Simulation summary

r2SCAN+rVV10 predicts that the TaMn₂Ge (110) surface [Fm3̄m] (t_film = 6.2 Å) has a magnetic moment of 1.40 μB per atom.
MS-B86bl gives a (0001) film of CoCu4 (about 10 Å thick ({111} on the underlying cubic axes)) a magnetic moment of 0.33 μB per atom.
WC gives a (001) surface slab of Fe₄Co₃ (~10 Å thick ({100} of the parent cubic lattice)) a magnetic moment of 2.39 μB per atom.
HSE06 predicts that the (11-20) surface of TaFeGe [P63mc] (6.1 Å film) has a magnetic moment of 0.90 μB per atom.
r2SCAN predicts that the FeCo₆Ni₅ (001) surface [Immm] (t_film = 15.5 Å) has a magnetic moment of 1.48 μB per atom.
mBEEF gives TiInAl₂N₄ [Pm] a magnetic moment of 0.11 μB per atom.
LDA predicts that FeTlO3 [R-3] (remark: not the ground state) has a magnetic moment of 0.48 μB per atom.
HSE06 predicts that the (001) surface of MnRhP [Pnma] (7.0 Å film) has a magnetic moment of 1.25 μB per atom.
mBEEF gives Li₂UN₂ [P3̄m1] a magnetic moment of 0.40 μB per atom.
HSE06 gives the GdSeO₃Cl (010) surface [Pnma] (t_film = 7.0 Å) a magnetic moment of 1.17 μB per atom.
PBEsol predicts that the orthorhombic GdF₃ (010) surface (t_film = 10.4 Å) has a magnetic moment of 1.75 μB per atom.
LDA gives the CoPt (001) surface [P4/nmm] (t_film = 14.4 Å) a magnetic moment of 1.02 μB per atom.